Computed values

amorphous InGaZnO4, O atom (bonded to 2 Ga and 1 Zn; 3.50 Å from the defect) at an O vacancy holding one H (charge +1; as H on metal; the missing O was bonded to 1 In and 3 Zn; nearest metals Zn at 1.8 Å, Zn at 2.0 Å, In at 2.2 Å, Zn at 2.6 Å and Ga at 3.3 Å) | r2SCAN (remark: such values missed their lab check; a learned potential made the glass) | ¹⁷O quadrupole coupling constant (C_Q): 5.15 MHz | asymmetry parameter η of the electric field gradient tensor: 0.07